* ZnO (zinc oxide), Cu-on-Zn substitution (Cu(Zn)), charge 0, spin 1/2, about Cs symmetry, nucleus: Zn with 4 O at 1.96 to 1.99 Å, 3.17 Å from the atom with the most spin: PBEsol on HSE06 geometries (remark: not a gapped ground state in this method; its structure isn't quite that of the measured centre) quadrupole coupling eQVzz/h of ⁶⁷Zn -4.45 MHz, net spin on the atom (in its Voronoi cell) 0.005 electrons